At the DFT (PBEsol) level, strontium magnesium selenide (Sr3MgSe4) (space group P4/mmm, no. 123) shows a Debye temperature from elastic constants of 280.8 K.
According to DFT (PBEsol), Sr2Mg2BiSb (space group P4/nmm) (2 + 2 superlattice) has a calculated bandgap of 0.00 eV.